DFT results

SiO2/Si0.5Ge0.5(001) strained to Si, model's only Si atom bonded to one Ge, one H, one O and one Si in the Si0.5Ge0.5 in a stack | PBEsol on HSE06 geometries (remark: atoms' shifts narrowly missed their lab check; one small model of the interface; the alloy is an ordered stand-in; the frozen core made Si's shifts 12% too large in test molecules) | initial-state Si 2p binding-energy shift (relative to the mean line inside the Si0.5Ge0.5): 0.19 eV
Mo(110)/amorphous SiO2/Mo(110) with an excess of 1.8 O atoms nm⁻², model's only Si atom bonded to three Mo and two O in the amorphous SiO2 in a stack | PBEsol on r²SCAN geometries (remark: atoms' shifts narrowly missed their lab check; one small model of the interface; the stack has a lower, rebuilt form; the shift's zero is unsure by a few tenths of an eV; the frozen core made Si's shifts 12% too large in test molecules) | initial-state Si 2p binding-energy shift (relative to the mean line 3 to 5.5 Å from the metal in the amorphous SiO2): -0.50 eV
W(110)/amorphous SiO2/W(110) with an excess of 1.8 O atoms nm⁻², model's only Si atom bonded to three O and one W in the amorphous SiO2 in a stack | PBEsol on r²SCAN geometries (remark: atoms' shifts narrowly missed their lab check; one small model of the interface; the stack has a lower, rebuilt form; the shift's zero is unsure by a few tenths of an eV; the frozen core made Si's shifts 12% too large in test molecules) | initial-state Si 2p binding-energy shift (relative to the mean line 3 to 5.5 Å from the metal in the amorphous SiO2): -0.75 eV